Formula  Case  Method  Remark  Electric quadrupole coupling constant C_Q of the O-17 nucleus [MHz]  Electric field gradient asymmetry parameter
amorphous phase of InGaZnO4 (270 K/ps quench)  O atom (bonded to 2 In and 1 Ga; 3.09 Å from the defect) at an O vacancy holding one H (charge -1; as H on metal; the missing O was bonded to 2 In and 1 Zn; nearest metals In at 1.9 Å, In at 2.0 Å, In at 2.6 Å, Ga at 3.2 Å and Ga at 3.3 Å)  DFT (r2SCAN)  such values missed their lab check; a learned potential made the glass; metals trap two of the electrons, and in HSE06 such forms are almost never as stable as charge +1; includes a lasting rearrangement of the glass  4.91  0.55